{"formula": "hexagonal WN", "sg": "P-6m2", "case": "under biaxial strain of -1% in the (10-10) plane", "xc": "LDA", "density of states within about 0.2 eV of the Fermi level [states/eV per atom]": 0.464, "mean Fermi velocity [10⁵ m/s]": 7.623, "energy relative to the unstrained cell [meV/atom]": 5.657, "mean in-plane stress, positive in tension [GPa]": -9.332}
{"formula": "Ge3Si2", "sg": "Imm2", "xc": "HSE06", "computed smallest direct gap [eV]": 0.902}
{"formula": "Nb2CN", "sg": "Amm2", "xc": "PET-OMat-S (machine-learned potential)", "energy of formation [eV per atom]": -0.63}
{"formula": "BeZnTe2", "sg": "P-4m2", "xc": "r2SCAN", "computed band gap [eV]": 2.07}